Simulation summary

We ran HISS on a C dangling bond (backed by three Si) near the interface of SiO2 on the polar faces of 4H-SiC (0.8 Å into the 4H-SiC from interface 2, the C face, (000-1), of 4H-SiC against SiO2, total charge +1, reaction: C-H → bare C + H in a nearby bond) (remark: one path at one site in one model; the bonds that change differ from those named; the same calculation in HSE06 missed its lab check) and found that its energy of the transition state relative to the neutral passivated site alone and a hole at the valence edge of 4H-SiC is 3.15 eV and its energy of the final state relative to the neutral passivated site alone and a hole at the valence edge of 4H-SiC is 1.93 eV.